crystal, space group, case, method, remark, result
CsGaTe2, I-42d, -, r2SCAN+rVV10, -, magnetic moment 0.00 μ_B/atom
Ca4Ni4CrO3(PO4)(P2O7)3, No. 1, -, r2SCAN+U, -, shear modulus 42 GPa; elastic modulus (E) 107 GPa
LaMgGe, No. 129, (001) slab, r²SCAN, -, vacuum work function 2.68 eV
CuAu-I-type MnPd, -, -, r²SCAN, -, crystallographic density D_x 9.12 g/cm³; ΔE vs. competing phases -79 meV/atom; energy of cohesion 4.21 eV per atom; DOS at the Fermi level 0.11 per eV per atom
La6RuBi3Se2, No. 12, (10-1) slab, RPBE, -, "RPBE E_ads(N2, molecular) -0.12 eV"
schuetteite (Hg3O2(SO4)), No. 144, -, r2SCAN+rVV10, -, computed band gap E_g 0.95 eV
Cs2Li2BeAl2As4, Ibam, -, r2SCAN+rVV10, -, bulk modulus B 33 GPa
CsPt3In2Ga2, No. 99, -, r2SCAN+rVV10, -, crystallographic density D_x 9.56 g/cm³; ΔE vs. competing phases 163 meV/atom; energy of cohesion 4.22 eV per atom; DOS at the Fermi level 0.42 per eV per atom
HfTi4N6, No. 63, (013) slab, r²SCAN, -, surface energy per unit area 2.06 J/m2
Be3Se2S, No. 44, -, r2SCAN+rVV10, -, shear modulus 61 GPa; elastic modulus (E) 149 GPa
La3O, No. 139, -, r²SCAN, -, computed band gap E_g 0.00 eV
Nd6Dy9H4O15F11, No. 8, -, HSE, 4f levels left out, computed E_g (with SOC) 5.39 eV
HfZrRu4Si2, No. 123, (001) slab, r²SCAN, may be polar, surface energy per unit area 2.58 J/m2
SnMoO4F2, No. 2, -, HSE, -, computed band gap E_g 4.69 eV
Li12Zr4Nb4Te7SeO48, No. 1, -, r2SCANh, -, magnetic moment 0.00 μ_B/atom
Rh3Pb3Bi4, No. 140, -, r2SCAN+rVV10, -, shear modulus 25 GPa; elastic modulus (E) 69 GPa
Ba26TmO26N, No. 107, -, r2SCAN0, 4f moments left out, magnetic moment 0.00 μ_B/atom
Rb2Na, No. 194, (20-23) slab, r2SCAN+rVV10, -, vacuum work function 2.16 eV
Sc3HfN, P-3m1, interstitial He, r²SCAN, -, He binding energy (one added atom) -1.56 eV; relaxation volume of one He interstitial 4.0 Å³; change in the cell's net magnetic moment due to a single helium interstitial 0.39 μ_B
chalcopyrite BeGeP2, -, (101) slab, r²SCAN, -, surface energy per unit area 1.16 J/m2
CuAu5As, P4/mmm, -, GGA-PBEsol, -, magnetic moment 0.00 μ_B/atom
Co5AlTe2, No. 139, -, r²SCAN, the magnetic order is undecided, maximum on-site magnetic moment 2.06 μ_B; saturation magnetization 0.55 T; unsigned degree of spin polarisation at E_F 39 %; FM stabilisation energy against the most favourable competing order 0.0 meV per magnetic atom
Na4Ga3Ge3O12(OH), No. 161, "gap: HSE06, wavelength: 589, thickness: 500", "an independent-particle absorption spectrum (r2SCAN, shifted to HSE06's gap)", -, computed energy of the absorption threshold above the fundamental gap 0.24 eV; index of refraction n for 589 nm light 1.58; birefringence at 589 nm 0.001
Zr5Cd4PbB8, No. 156, -, r²SCAN, -, volume 14.7 A^3/atom